Q: What does DFT-r2SCAN give for Ag1 Al1 Y3 (Cmcm)?
A: The d(log moment)/d(log volume) is -0.71 and the bulk modulus B is 58.0 GPa.

Q: What does DFT-r2SCAN give for Fe8 Mg1 Sc3 (R3m)?
A: The d(log moment)/d(log volume) is 0.83 and the bulk modulus B is 113 GPa.

Task: estimate the r2SCAN+rVV10 result for La2 Ni1 Sb1 (Pnma).
Answer: d(log moment)/d(log volume) 2.14 and bulk modulus B 57.4 GPa

Q: What does DFT-r2SCAN give for Cr2 Si3 Ti3 (P63/mcm)?
A: The d(log moment)/d(log volume) is 8.04 and the bulk modulus B is 146 GPa.

Q: What does DFT-r2SCAN give for Fe1 Ni4 Pt4 (I4/mmm)?
A: The d(log moment)/d(log volume) is 0.56 and the bulk modulus B is 232 GPa.

Q: What does DFT-r2SCAN give for In1 Pd1 Ti1 (P63/mmc)?
A: The d(log moment)/d(log volume) is 3.80 and the bulk modulus B is 127 GPa.

Q: What does DFT-r2SCAN give for Mn1 Rh5 Zn6 (Immm)?
A: The d(log moment)/d(log volume) is 0.42 and the bulk modulus B is 174 GPa.

Q: What does DFT-r2SCAN give for Al1 La5 Mg4 (P4/mmm)?
A: The d(log moment)/d(log volume) is 3.22 and the bulk modulus B is 35.7 GPa.

Task: estimate the r2SCAN+rVV10 result for Ba4 In1 Zn1 (P4/mmm).
Answer: d(log moment)/d(log volume) 1.19 and bulk modulus B 15.4 GPa

Q: What does DFT-r2SCAN give for Mo1 Pt1 Ti1 V1 (F-43m)?
A: The d(log moment)/d(log volume) is 4.64 and the bulk modulus B is 206 GPa.

Q: What does DFT-r2SCAN give for Cu1 Ni2 Rh1 (I4/mmm)?
A: The d(log moment)/d(log volume) is 1.15 and the bulk modulus B is 212 GPa.

Q: What does DFT-r2SCAN give for Mn1 Si2 Zr1 (Pbam)?
A: The d(log moment)/d(log volume) is 2.20 and the bulk modulus B is 135 GPa.